crystal & case & theory & remark & Bader charge on the reacting O atom in the transition state [e] & Bader charge on the reacting H atom in the transition state [e] & Bader charge on the reacting Ru atom in the transition state [e] & Bader charge on the reacting C atom in the transition state [e] \\
\hline
methylated amorphous SiO2 (a model of SiOCH), with 2.8 Si-CH3 and 1.4 OH per nm² & reaction O-H* + Ru(chd)(CO)3 → O-Ru(CO)3(chd·H)* (Ru(chd)(CO)3 = tricarbonyl(1,3-cyclohexadiene)ruthenium) at a full inhibitor layer of butylphosphonic acid (bound by BuPO3H2 + OH* → PC4H10O3* + H2O; 0.7 per nm²), 1.45 nm² cell & r²SCAN+rVV10 & an unconfirmed saddle; one patch of a glass that a learned potential made; the slab may have a lower form & -1.53 & 0.23 & 0.98 & -0.19 \\